Calculations on a 2D form of YCl3 (under an in-plane biaxial strain of +1.5%) with DFT-PBEsol yield an electron effective mass m* of 2.35 m_e.
Calculations on Ba2ZrTiO6 (space group Fm-3m) with LAK yield an electron effective mass m* of 0.72 m_e.
With DFT-PBE, we obtain for Y2GaAlAs4 (space group Cm) an electron effective mass m* of 0.09 m_e.
With DFT (r2SCAN), we obtain for AlN (space group P-6m2) an electron effective mass m* of 0.21 m_e.
With DFT (r2SCAN), we obtain for InGaAl3N5 (space group R3m) (ε_biax = -1% in the (0001) plane) an electron effective mass m* of 0.26 m_e.
With DFT (r2SCAN), we obtain for TiSiO4 (space group F-43m) (at 2 gigapascals) an electron effective mass m* of 3.61 m_e.
Calculations on TiO2 (space group P3_121) with rSCAN yield an electron effective mass m* of 1.22 m_e. When TiO2 (anatase, I41/amd) is measured, the electron mass is 1 m_e (smallest effective mass, slightly oxygen-deficient).
With SCAN, we obtain for rhombohedral BaTiO3 (ε_biax = +0.8% in the (10-10) plane) an electron effective mass m* of 1.27 m_e. In experiments on BaTiO3 (P4mm), the electron mass is 6.5 m_e (n-type).
With DFT-PBEsol, we obtain for YSc2In2N5 (space group Imm2) (remark: doubtful) an electron effective mass m* of 0.83 m_e.
Calculations on CaHgC2O6 (space group R-3) with AM05+U yield an electron effective mass m* of 0.97 m_e.
Calculations on alpha-Si3N4 (ε_biax = +1.5% in the (0001) plane) with GFN1-xTB (tight binding) yield an electron effective mass m* of 0.81 m_e. In the lab, Si3N4 (amorphous) shows an electron mass of 0.5 m_e (film, approximate value).
Calculations on GaScO3 (space group Cm) with DFT-PBEsol yield an electron effective mass m* of 0.41 m_e.